Simulation summary

Pb2ZrTiO6 in R3m, Ru on Ti's site
functional: r2SCAN with HSE06 band edges
remark: such peaks were too low in GaN
emission peak if radiative (electron capture at charge +1): 1.41 eV

gaseous MoCp2Me2⁺, doublet, cation of: bis(cyclopentadienyl)dimethylmolybdenum
functional: ωB97X-D3(BJ)
zero-point energy: 6.762 eV

V_O + S near the interface of a-Al2O3 on a-InGaZnO4, 6.4 Å into the a-InGaZnO4 from interface 1
functional: DFT-HSE06
remark: one site in one model; its depth differs with its charge
net spin moment (charge state +2): 0.00 μB
length of the S atom's shortest bond, to O (charge state +2): 1.627 Å
intrinsic atomic orbital (IAO) charge of the S atom (charge state +2): -0.01 e

reactant complex of the gas-phase protolysis Rh(acac)3 + CH3OH → Rh(CH3O)(acac)2 + Hacac, singlet; Hacac: acetylacetone (enol), acac: acetylacetonate
functional: ωB97X-D3(BJ)
Rh-O distance (bond that the reaction breaks): 2.00 Å
Rh-O Mayer bond order (bond that the reaction breaks): 1.04
H-O distance (bond that the reaction breaks): 0.97 Å
H-O Mayer bond order (bond that the reaction breaks): 0.94
Rh-O distance (bond that the reaction forms): 4.09 Å
Rh-O Mayer bond order (bond that the reaction forms): 0.00

monoclinic HfZrO4 in Pc, #7, H interstitial (H_i), total spin moment of 1 μB in the 0 charge state and 0 μB in the -1 charge state
functional: HISS
remark: one charge is never the lowest (negative U); a lower electronic state was found; such values missed their lab check
vertical photoionization energy (electron release from charge -1): 5.42 eV

beta-Si3N4, C atom occupying a N lattice site (C_N), 1 × 10²⁰ cm⁻³ uncharged defects at 2c N sites (on the C_3 axis), each with 1 unpaired electron
functional: HSE06 (partly with r2SCAN force constants) + T-matrix and Boltzmann transport
remark: the same calculation in r2SCAN missed its lab check; leaves out scattering by the defect's spin or reorientation; this method makes the pure crystal's conductivity far too high
lattice thermal conductivity at 300 K (perpendicular to c): 126 W/(m K)
lattice thermal conductivity at 300 K (along c): 281 W/(m K)

amorphous In-Ga oxide (In:Ga = 3:1), O atom (bonded to 2 In and 1 Ga; 3.33 Å from the defect) at an O vacancy (charge 0; the missing O was bonded to 2 In and 2 Ga; nearest metals Ga at 1.8 Å, In at 1.9 Å, Ga at 2.2 Å, In at 2.7 Å and Ga at 3.3 Å)
functional: HSE06 on r2SCAN geometries
remark: such values missed their lab check; a learned potential made the glass; it may ionize in a larger cell
quadrupole coupling C_Q of ¹⁷O: 6.19 MHz

amorphous Al2O3, reaction Al-O + HCl → Al-Cl + H-O of one molecule with one Al-O bond, at one 1.76 Å bond picked for a low product, with the attacked Al bonded to 4 O, and the leaving O to 3 Al at angles of 97° and 128° to the bond
functional: r2SCAN+rVV10
remark: a learned potential made the glass
theoretical gap of the cell at Γ (before the molecule comes): 4.31 eV

hafnon (HfSiO4), Zn atom occupying a Hf lattice site (Zn_Hf), lowest-energy configuration for each charge state
functional: DFT-r2SCAN
remark: not checked against measurements
relaxation volume (charge -2, Fermi level at the valence band top): 2.3 Å³
relaxation volume (charge -2, Fermi level at the conduction band bottom): -5.7 Å³
slope of the formation energy with tensile biaxial strain in the (001) plane (charge -2, Fermi level at the valence band top): 26 meV/%
slope of the formation energy with tensile strain under uniaxial stress along [100] (charge -2, Fermi level at the valence band top): 12 meV/%

O-vacancy defect in a sandwich of Pt(111), amorphous Al2O3 and Pt(111), 2.3 Å from the outermost atomic plane of the electrode at interface 1, coordinated by 2 Al and 1 Pt, 9.9×10¹³ cm⁻²
functional: DFT-r2SCAN
remark: one site in one model; only metastable here
number of Bader electrons that the electrode gains from the defect: 1.14
shortest distance across the vacancy, Al-Pt: 2.72 Å

gas-phase dissociative ionization e⁻ + AlH2Me → AlHMe⁺ + H + 2 e⁻
functional: ωB97M-V//ωB97X-D3(BJ)
remark: not checked against measurements
thermochemical threshold energy at 0 K: 10.12 eV

gas-phase ion-pair formation e⁻ + AlMe(O2CH) → AlMe⁺ + O2CH⁻ + e⁻
functional: CCSD(T)//ωB97X-D3(BJ)
remark: not checked against measurements
thermochemical threshold energy at 0 K: 8.57 eV

the reaction Ni(CH3C(CH2)CH3)(tmeda)Cl* → Ni(tmeda)Cl* + CH3C(CH2)CH3* on Al/Ni-terminated NiAl(110), tmeda: tetramethylethylenediamine
functional: rev-vdW-DF2
remark: further bonds break past the saddle
Ni-C distance in the transition state (breaking bond): 2.52 Å
magnitude of the transition state's imaginary frequency (rigid slab): 53 cm-1
net Bader charge on the adsorbate in the transition state: 0.08 e
zero-point correction to the forward barrier: -0.03 eV

uncovered (111) face of iridium, surface Ir atom (bonded to H and 9 Ir; level with the adsorbate-free surface's top heavy atom; one of 2 alike) beside reacted SiH3(NMe2) (split into C2H6NSi (on Ir) and 3 × H (on Ir)), adsorbate coverage of 0.98 per nm²
functional: PBEsol ΔSCF on r2SCAN+rVV10 geometries
remark: its lab check passed, but had no case like this; other products may be lower
core-level Ir 4f7/2 binding energy (from the Fermi level, calibrated to one measured line): 60.37 eV
core-level Ir 4f7/2 binding-energy shift (relative to the substrate's own line): -0.44 eV

reactant complex for the gas-phase reaction of Si(OCH3)3(CH2CH2CH3) with SiH(OSiH3)3 to give Si(OCH3)2(CH2CH2CH3)(Si(OSiH3)3) and CH3OH, singlet; second reactant: a molecular model of a hydride; surface modeled: silica
functional: ωB97M-V//ωB97X-D3(BJ)
remark: not checked against measurements
enthalpy at 298 K relative to the separated reactants: -37.0 kJ/mol

orthorhombic PtSi in Pnma, #62, unsupported 0.18-nm-thick nanosheet with (010) faces, made, 1 ML, T = 300 K, I ∥ [100]
functional: RPBE on rescaled r2SCAN geometries
remark: not checked against measurements; as cut, the layer is separate chains rather than a bonded sheet; partly reconstructed from the ideal cut; gapped, so only thermal carriers conduct and the value is very unsure
ballistic conductance per width: 0.229 G₀/nm
ballistic conductance per cross-sectional area: 0.0974 ×10¹⁵ S/m²
ratio to the bulk's ballistic conductance per area: 0.224
ratio to the bulk's conductivity (at the same constant relaxation time): 0.0694

otherwise H-terminated Si(001)-(2×1), reaction BH2* + H* → BH* + H2(g) (elimination from an adsorbed fragment; the group's H leaves with the other site's H) at the two atoms of one dimer (Si-BH2 and Si-H), 2.36 nm² surface cell
functional: transition-state theory on HSE06-D3(BJ)//r2SCAN+rVV10
remark: not checked against measurements
log10 of the rate constant of crossing the barrier in s⁻¹ (400 °C): -7.0
log10 of the rate constant of crossing the barrier in s⁻¹ (600 °C): -2.4
log10 of the rate constant of crossing the barrier in s⁻¹ (800 °C): 0.6
log10 of the rate constant of crossing the barrier in s⁻¹ (1000 °C): 2.6

H_i in a-In-Ga-Zn-O (In:Ga:Zn = 1:3:2), 168-atom model no. 8
functional: DFT-r2SCAN
remark: a learned potential made the glass; not checked against measurements
mean energy over all O sites, relative to the most stable form found (charge +1): 0.82 eV
standard deviation of the energy over all O sites (charge +1): 0.32 eV

the reaction RuF5* + SiI3* → RuF4* + SiFI3* on Ru/Si-terminated CsCl-type RuSi(110)
functional: harmonic transition-state theory on optB88-vdW//rev-vdW-DF2
remark: the same calculation in rev-vdW-DF2 missed its lab check on barriers; only an estimate, as no saddle converged; further bonds break past the saddle
log10 of the forward rate constant in s⁻¹ (200 °C, per site at unit coverages): 1.9
log10 of the forward rate constant in s⁻¹ (300 °C, per site at unit coverages): 3.4
log10 of the forward rate constant in s⁻¹ (400 °C, per site at unit coverages): 4.4
log10 of the backward rate constant in s⁻¹ (300 °C, per site at unit coverages): 8.1

Mo6 cluster on Ti(0001), lowest-energy structure found, unreacted with the surface
functional: DFT-PBEsol
remark: the same calculation in r2SCAN+rVV10 missed its lab check; rests on an intact structure that is metastable against reacting with the surface; the program warned about an electronic state; the slab's magnetism may be an artefact
energy per atom relative to the bulk metal: 0.84 eV
binding energy per atom against free atoms (positive if bound): 6.27 eV
energy to split into adsorbed clusters of 4 and 2 atoms: 1.15 eV
energy to split into adsorbed clusters of 3 and 3 atoms: 1.27 eV

L12 Al3Lu(111) with 8.3 O atoms per nm², deposited at random and annealed, mean of 2 samples, 120 Å² surface cell
functional: PBEsol + Boltzmann transport
remark: the same calculation in r2SCAN missed its lab check on pure metals
diffuseness 1 - p of electron scattering (share of drift momentum lost, 0 if specular): 0.808
added resistivity times thickness per surface of a thick film: 17.12 μΩ cm nm

amorphous mixed oxide of indium, gallium and zinc in the atomic proportions 1:3:6, O atom (bonded to 2 Ga and 1 Zn; 2.92 Å from the defect) at an O vacancy (charge +2; the missing O was bonded to 1 Ga and 2 Zn; nearest metals Ga at 1.8 Å, Zn at 2.6 Å, Zn at 3.0 Å, Zn at 3.3 Å and Zn at 3.5 Å)
functional: DFT-r2SCAN
remark: not checked against measurements; a learned potential made the glass; includes a lasting rearrangement of the glass; without the cell's charged background, about 0.2 eV higher per unit of positive charge; with the core hole its sign may differ
initial-state O 1s binding-energy shift (relative to its element's mean in the defect-free film): 0.44 eV
initial-state O 1s binding-energy shift (relative to the same atom without the defect): 0.40 eV

strontium-doped ZrO2 in the polar Pca2_1 phase, Sr on 6.25% of cation sites with compensating V_O on 3.12% of O sites, film orientation (001), biaxial strain 0%, alloy model: one Zr30Sr2O62 SQS, domain state: single, tensor axes: 1 = long axis, 3 = P direction from the fluorite reference
functional: r2SCAN+rVV10
remark: not checked against measurements
elastic constant C44: 82 GPa
elastic constant C55: 73 GPa
elastic constant C66: 99 GPa

amorphous HfO2 with 6.7 OH per nm², reaction O-H* + Hf(MeCp)2Me2 → O-Hf(MeCp)2Me* + CH4 (Hf(MeCp)2Me2 = dimethylbis(methylcyclopentadienyl)hafnium) at a full inhibitor layer of butanethiol (bound by BuSH + OH* → C4H9S* + H2O; 3.3 per nm²), 1.19 nm² cell, gas at 10 Pa
functional: transition-state theory on optB88-vdW//r2SCAN+rVV10
remark: not checked against measurements; a surface atom is drawn up, over an unknown barrier; an unconfirmed saddle; one patch of a glass that a learned potential made; with estimated vibrations
log10 of the rate constant of the reaction from the adsorbed state in s⁻¹ (250 °C): -8.8

amorphous In-Zn oxide (In:Zn = 1:2), In atom (bonded to 6 O; 2.73 Å from the defect) at interstitial H (charge -1; as a hydroxyl; nearest metals Zn at 2.5 Å, Zn at 2.5 Å, Zn at 2.6 Å, Zn at 2.6 Å and In at 2.7 Å)
functional: DFT-r2SCAN
remark: such values missed their lab check, which had only other elements; a learned potential made the glass; it may ionize in a larger cell; metals trap two of the electrons, and in HSE06 such forms are almost never as stable as charge +1; the sign means little, as η is near 1
quadrupole coupling C_Q of ¹¹⁵In: -164 MHz
field-gradient asymmetry η: 0.96

isolated system of one neutral neon atom and one neutral potassium atom, lowest state found, referenced to the free atoms
functional: scalar-relativistic CCSD(T)
remark: not checked against measurements
interaction energy (2.6 Å apart): 0.151 eV
interaction energy (2.8 Å apart): 0.098 eV
interaction energy (3 Å apart): 0.070 eV

a-Ga-Zn-O (cation ratio Ga:Zn = 2:1), O atom (neighbours Ga at 1.80 Å (which has 4 O), Zn at 1.90 Å (4 O), Ga at 1.98 Å (5 O); 2.53 Å from the defect) at an O vacancy (charge +1; the missing O was bonded to 3 Ga; nearest metals Ga at 1.5 Å, Ga at 2.0 Å, Ga at 2.9 Å, Zn at 3.4 Å and Ga at 3.5 Å)
functional: LAK on r2SCAN geometries
remark: not checked against measurements; a learned potential made the glass; this form is never the stable one in HSE06
isotropic ¹⁷O hyperfine coupling: -30.4 MHz
principal ¹⁷O hyperfine value (smallest in size): -22.1 MHz
principal ¹⁷O hyperfine value (middle in size): -22.5 MHz
principal ¹⁷O hyperfine value (largest in size): -46.6 MHz

extra Ru atom in amorphous hydrogenated SiC (SiC:H) containing 42% H, defect charge +1, E_F at mid-gap, mean over cells (lowest-energy site in each)
functional: r2SCAN+rVV10 on r2SCAN geometries
remark: not checked against measurements; the glass is a bond-switching model
solution energy (against bulk Ru): 2.45 eV
solution energy (against a free Ru atom): -4.22 eV

dissociative ionization of gaseous InClBr into InBr + Cl⁺ + 2 e⁻ by electron impact
functional: ωB97M-V//ωB97X-D3(BJ)
remark: not checked against measurements
thermochemical threshold energy at 0 K: 14.92 eV

zinc and titanium co-doped AlN, rocksalt phase, at 12.5% and 12.5% of the cation sites, respectively, zero stress, one Al36Zn6Ti6N48 special quasirandom structure (SQS)
functional: r2SCAN+rVV10
volume per cation site: 17.26 Å³

orthorhombic Hf3P2 in Pnma, #62, crystal structure from r²SCAN, cell edges b, c, a in order of increasing length
functional: r2SCAN + Boltzmann transport with a constant relaxation time
remark: this method missed its lab check on Hall coefficients for a constant mean free path
ordinary weak-field Hall coefficient at 295 K (negative if electron-like) (field along a): -11.2 ×10⁻¹⁰ m³/C
ordinary weak-field Hall coefficient at 295 K (negative if electron-like) (field along b): -31.8 ×10⁻¹⁰ m³/C
ordinary weak-field Hall coefficient at 295 K (negative if electron-like) (field along c): -0.084 ×10⁻¹⁰ m³/C
ordinary weak-field Hall coefficient at 295 K (negative if electron-like) (averaged over directions): -14.4 ×10⁻¹⁰ m³/C

wurtzite ZnO in P63mc, #186, Na atom occupying a Zn lattice site (Na_Zn), q = -1, defect density 1×10²⁰ cm⁻³, without phonon-carrier scattering
functional: r2SCAN + T-matrix and Boltzmann transport
remark: this method missed its lab check on dopants that give free carriers; the longest shear waves are probably too slow
mean phonon-defect scattering rate from the mass change alone (0.5 THz): 0.0051 ns⁻¹
mean phonon-defect scattering rate from the mass change alone (1 THz): 0.072 ns⁻¹